electron-attachment-induced dissociation of gaseous SiH2(thf) into H and a loose complex of fragments with overall formula SiH(thf)⁻ (thf: tetrahydrofuran) was studied in B2GP-PLYP-D3(BJ)//ωB97X-D3(BJ) (remark: not checked against measurements), where its thermochemical threshold energy at 0 K equals 2.69 eV. HBr* on the Si-terminated hexagonal MoSi2(10-11) surface was studied in optB88-vdW//rev-vdW-DF2 (remark: the same calculation in rev-vdW-DF2 missed its lab check on binding energies), where its harmonic free energy of adsorption at 10 Pa (200 °C) equals 0.68 eV, its harmonic free energy of adsorption at 10 Pa (300 °C) equals 0.88 eV and its harmonic free energy of adsorption at 10 Pa (400 °C) equals 1.08 eV. a free-standing (111) film of 5 cation layers cut from non-polar orthorhombic (Pbcn) HfO2 (indexed on a 4.9 × 5.7 × 5.2 Å cell, with 4 H2O taken up on each face per 48 Å² cell) was studied in r²SCAN+rVV10 (remark: not checked against measurements), where its energy relative to the bulk monoclinic (P21/c) phase and free H2O at 0 K equals 29.0 meV per cation and its energy of the crystal that it was cut from relative to the bulk monoclinic (P21/c) phase equals 120.4 meV per cation. Within rev-vdW-DF2, a substitutional As atom in the top layer of Cu(110) (remark: this method missed its lab check on pure metals) is found to have a substitution energy (As taken from gaseous AsH3 minus 3/2 H2, Cu returned to solid Cu) of -1.82 eV and a segregation energy (from the like site 3.7 Å deep, negative if this site is favored) of -1.32 eV. gaseous ZnMe(SiH3)⁺ (doublet, cation of: methyl(silyl)zinc) was studied in ωB97X-D3(BJ), where its Zn-C distance equals 2.027 Å, its Zn-Si distance equals 2.517 Å and its C-Zn-Si angle equals 179 degrees. An O atom (bonded to 2 Ga and 1 Zn; 2.86 Å from the defect) at an O vacancy (charge 0; the missing O was bonded to 2 Ga and 1 Zn; nearest metals Zn at 1.3 Å, Ga at 1.6 Å, Ga at 1.7 Å, Ga at 3.5 Å and In at 3.8 Å) in amorphous InGaZnO4 of low density (4.75 g/cm³) was studied in LAK on r²SCAN geometries (remark: such values missed their lab check; a learned potential made the glass), where its quadrupole coupling C_Q of ¹⁷O equals 4.97 MHz. the reaction CoCp(CO)2(g) + 2 SiH4(g) → CoSi2(s) + CpH(g) + 2 CO(g) + 7/2 H2(g) was studied in r²SCAN+rVV10//rev-vdW-DF2 (remark: this method missed its lab check, putting depositions too far uphill), where its electronic reaction energy equals 0.06 eV, its reaction free energy with each gas at 1 bar (200 °C) equals -2.11 eV, its reaction free energy with each gas at 1 bar (300 °C) equals -2.53 eV and its reaction free energy with each gas at 1 bar (400 °C) equals -2.94 eV. A Zn atom (neighbours O at 1.92, 1.94 and 1.99 Å; H at 1.79 Å; nearest metal Ga at 3.06 Å; 1.79 Å from the defect) at interstitial H (charge 0; as H on metal; nearest metals Zn at 1.7 Å, Zn at 1.8 Å, Ga at 2.9 Å, In at 3.0 Å and Zn at 3.1 Å) in amorphous In-Ga-Zn oxide (In:Ga:Zn = 5:1:6) was studied in DFT-r2SCAN (remark: a learned potential made the glass; the structure isn't a minimum in HSE06; this form is never the stable one in HSE06), where its net s spin on the atom (in its PAW sphere) equals -0.009 electrons, its net p spin on the atom (in its PAW sphere) equals 0.008 electrons and its net d spin on the atom (in its PAW sphere) equals 0.050 electrons. Within PBE0-D3(BJ)/SMD//B3LYP-D4, the aqueous cleavage of the Si-O bond of Si(OH)2F-OSiH3 (a cluster model of SiO2) by HF with acetic acid (3 further explicit waters, etchant at 1 mol/L, its parts already together, associative path) (remark: this method missed its lab check) is found to have a Gibbs energy barrier at 25 °C (largest rise from the reactants or any minimum reached first) of 42.1 kJ/mol and a log10 of the Eyring rate per bond in s⁻¹ (25 °C, 1 mol/L of preassociated etchant) of 5.4. Within DFT-PBEsol, WSi2 [I4/mmm] (C11b phase, tensile loading in the [100] direction with the other stresses relaxed, hydrostatic pressure fixed at 4 GPa, stress and strain measured from the hydrostatically loaded state) (remark: not checked against measurements; in r2SCAN an instability sets in before the peak) is found to have an ideal tensile strength (first peak of the true stress) of 38.0 GPa and an engineering tensile strain at the peak stress of 14.2 %. Within DFT-r2SCAN, monoclinic ZrO2 of space group P21/c doped with Y (12.5% of cation sites) and Ti (6.25% of cation sites), compensated by vacancies on 3.12% of O sites (zero external stress, random alloy modelled by one Zr26Y4Ti2O62 SQS) (remark: not checked against measurements) is found to have a calculated band gap (counting any defect levels) of 3.34 eV. Within r²SCAN+rVV10, AlMe3 adsorbed on bare Ge(111), with adatoms and rest atoms (2×2) (adsorbed as the whole molecule, 0.60 per square nanometre) (remark: at best metastable, as a reacted form is lower in r2SCAN+rVV10) is found to have a deformation energy of the surface of 0.07 eV, a deformation energy of the adsorbate of 0.30 eV, an interaction energy of the deformed adsorbate and surface of -1.33 eV and a nonlocal dispersion term of the adsorption energy of -0.30 eV. The reaction [C11H19O2]* + RuO4 → [C11H19O2]O2RuO2* at a full inhibitor layer of 2,2,6,6-tetramethyl-3,5-heptanedione (enol) (bound by Hthd + OH* → C11H19O2* + H2O; 1.4 per nm²), less one molecule per cell, on amorphous SiO2 with 4.1 OH per nm² (1.45 nm² cell, gas at 10 Pa) was studied in transition-state theory on rev-vdW-DF2//r²SCAN+rVV10 (remark: not checked against measurements; an unconfirmed saddle; one patch of a glass that a learned potential made; other bonds change too; the slab has a lower form; with estimated vibrations), where its log10 of the reverse rate constant in s⁻¹ (250 °C) equals 2.4. the gas-phase dissociative electron attachment e⁻ + SnHMe3 → SnHMe2⁻ + CH3 was studied in B2GP-PLYP-D3(BJ)//ωB97X-D3(BJ) (remark: not checked against measurements), where its thermochemical threshold energy at 0 K equals 1.31 eV. SiMe2(NMe2)2 adsorbed on a free monolayer of MoS2, with one top S in 16 missing (adsorbed as the whole molecule, 0.72 per square nanometre) was studied in RPBE-D3//r²SCAN+rVV10 (remark: not checked against measurements), where its adsorption energy (negative if bound) equals -0.70 eV. WO(C2H4)Cl3(a) → WOCl3(a) + C2H4(a) on the tungsten (110) surface was studied in harmonic transition-state theory on r²SCAN+rVV10//rev-vdW-DF2 (remark: the same calculation in rev-vdW-DF2 missed its lab check on barriers; the barrier may be far too high, as the path may not begin at the reactant's lowest pose; only an estimate, as no saddle converged), where its log10 of the backward rate constant in s⁻¹ (300 °C, per site at unit coverages) equals -6.6. Within r²SCAN+rVV10, a surface Ni atom (bonded to 6 Al and 4 Ni, and to Si of the adsorbate; 0.1 Å below the adsorbate-free surface's top heavy atom; one of 2 alike) beside intact adsorbed SiF2 on bare NiAl(110) (coverage 1.08 per nm²) is found to have a shortest bond length Ni-Al of 2.44 Å, a longest bond length Ni-Al of 2.52 Å, a shortest bond length Ni-Ni of 2.68 Å, a longest bond length Ni-Ni of 2.95 Å and a bond length Ni-Si (to the adsorbate) of 2.24 Å. layered hexagonal (held flat) AlN with Lu on 16.7% of the cation sites (clamped to the wurtzite phase's (0001) plane at -1% biaxial strain, one quasi-random Al40Lu8N48 cell) was studied in r²SCAN+rVV10, where its mean Bader charge of Al equals 2.52 e, its mean Bader charge of Lu equals 1.90 e and its mean Bader charge of N equals -2.41 e. Within r²SCAN-D4//PBE0-D3(BJ), the gas-phase reaction MnCp(CO)2(NMe3) → MnCp(CO)2 + NMe3 (remark: this method missed its lab check; a ground state's spin is unsure) is found to have a bond dissociation enthalpy at 298 K of 125.1 kJ/mol. Within DFT-PBEsol, the Rh_3 cluster on the clean wurtzite ZnO(10-10) surface (lowest-energy geometry found, no chemical reaction with the support) (remark: the same calculation in r2SCAN+rVV10 missed its lab check; rests on an intact structure that is metastable against reacting with the surface) is found to have an energy to detach one atom as an isolated adatom of 2.26 eV. Within binary-encounter-Bethe (BEB) theory on Hartree-Fock orbitals with an ωB97M-V threshold, gaseous MoF2Cl4 (name: tetrachlorodifluoromolybdenum) (remark: not checked against measurements; Hartree-Fock's electronic state may differ from DFT's) is found to have a total electron-impact ionization cross section at 100 eV of 16.3 Å², a total electron-impact ionization cross section at 200 eV of 13.4 Å², a total electron-impact ionization cross section at 500 eV of 8.09 Å² and a total electron-impact ionization cross section at 1000 eV of 4.97 Å². Within transition-state theory on r²SCAN+rVV10, one Ne atom in Nb2O5 glass (remark: not checked against measurements; a learned potential made the glass; uncertain by an order of magnitude or more; a real film may be far more permeable; in some cells the top is approximate, as no saddle converged) is found to have a log10 of the permeability in mol/(m s Pa) (dilute gas, 25 °C, median over 5 cells) of -27.6, a log10 of the permeability in mol/(m s Pa) (dilute gas, 200 °C, median over 5 cells) of -22.4 and a log10 of the permeability in mol/(m s Pa) (dilute gas, 400 °C, median over 5 cells) of -19.8. Within DFT-r2SCAN, the γ-line for a rigid shift of 1/3[1-100] on the (0001) plane of Ru [P6_3/mmc] (ε∥ = +2% (biaxial, in-plane, tension positive)) is found to have a slip vector length of 1.592 Å. Within r²SCAN-D4//ωB97X-D3(BJ), the gas-phase ion-pair formation e⁻ + Et2S2 → CH3CH2SSCH2CH2⁺ (rearranged) + H⁻ + e⁻ (parent molecule: diethyl disulfide) (remark: not checked against measurements) is found to have a thermochemical threshold energy at 0 K of 9.58 eV. the splitting of cyclo[C(CH2CH3)(O)CHCHCHCH] into an ethylcyclopentadienyl ligand and atomic oxygen (all adsorbed) on the (110) face of molybdenum was studied in rev-vdW-DF2 (remark: not checked against measurements), where its reaction energy (each species adsorbed separately) equals -1.56 eV. monolayer SnSe2 on a polar monolayer of CuInP2Se6 (√3×√3 on 1×1 cells, rotated by 30°, the polar layer strained to fit, the polar layer's dipole towards SnSe2, which lies on its side with the Cu) was studied in rev-vdW-DF2 (remark: not checked against measurements), where its conduction band offset (SnSe2's edge minus the polar layer's) equals -0.066 eV and its conduction band edge of SnSe2 relative to the vacuum below the polar layer equals -5.492 eV. An O atom (bonded to 3 In and 1 Zn; 3.16 Å from the defect) at interstitial H (charge -1; as H on metal; nearest metals In at 2.0 Å, In at 2.0 Å, Zn at 2.8 Å, In at 2.9 Å and In at 3.8 Å) in amorphous indium-zinc oxide (1:1 In:Zn) was studied in DFT-r2SCAN (remark: such values missed their lab check; a learned potential made the glass; usually not the lowest form at this charge; the sign means little, as η is near 1), where its quadrupole coupling C_Q of ¹⁷O equals -2.31 MHz and its field-gradient asymmetry η equals 0.96. gaseous PCl2(OtBu) (name: (tert-butoxy)dichlorophosphine) was studied in ωB97M-V without VV10//ωB97X-D3(BJ), where its dipole moment equals 2.91 D. the reaction Mo(HN(CH3)2)(N(CH3)2)N* → Mo(N(CH3)2)N* + HN(CH3)2* on Mo/N-terminated β-Mo2N(001) was studied in r²SCAN+rVV10//rev-vdW-DF2 (remark: the same calculation in rev-vdW-DF2 missed its lab check), where its activation barrier from the adsorbed reactant equals 1.06 eV. CCN adsorbed at the Al-terminated γ-TiAl(110) surface was studied in r²SCAN+rVV10//rev-vdW-DF2 (remark: the same calculation in rev-vdW-DF2 missed its lab check; the slab's lower magnetic state isn't used), where its formation energy (against CH4(g), NH3(g) and H2(g)) equals 2.87 eV. Within r²SCAN+rVV10, Al,Gd-codoped polar orthorhombic (Pca2_1) HfO2 with Al on 3.12% and Gd on 3.12% of the cation sites and compensating vacancies on 1.56% of the O sites (zero external stress, random alloy modelled by one Hf30AlGdO63 SQS) is found to have a mean static permittivity (at fixed strain) of 21.1, a static permittivity along the long axis a (at fixed strain) of 18.3, a static permittivity along b (at fixed strain) of 22.7 and a static permittivity along the polar axis c (at fixed strain) of 22.3. Within LAK + Boltzmann transport with a constant mean free path, AuBe [P213] (r2SCAN structure) (remark: not checked against measurements) is found to have a transverse orbital magnetoresistance Δρ/ρ (averaged over three axes, with field times mean free path at 100 T nm) of 1.8 %, a transverse orbital magnetoresistance Δρ/ρ (averaged over three axes, with field times mean free path at 1000 T nm) of 59 %, a longitudinal orbital magnetoresistance Δρ/ρ (averaged over three axes, with field times mean free path at 100 T nm) of 0.86 % and a longitudinal orbital magnetoresistance Δρ/ρ (averaged over three axes, with field times mean free path at 1000 T nm) of 24 %.